formula & symmetry & case & functional & remark & surface energy γ [J m-2] \\
\hline
rhombohedral ordered AlP₀.₂As₀.₆Sb₀.₂ (112̄0) surface & R3m, #160 & 4.1 Å slab & PET-MAD-S 1.6+D3(BJ) (machine-learned potential) & - & 0.75 \\
tetragonal Si₂W (001) surface & - & 7.8 Å slab & PET-OMat-S (machine-learned potential) & - & 2.27 \\
tetragonal NRuV (100) surface & I4̄m2, #119 & 4.0 Å slab & DFT (r2SCAN) & doubtful: it includes the strain energy of another functional's geometry & 1.75 \\
HCdOCl & P63mc & (11-20) surface, 9.1 Å film & DFT-LDA & doubtful: it includes the strain energy of another functional's geometry & 0.57 \\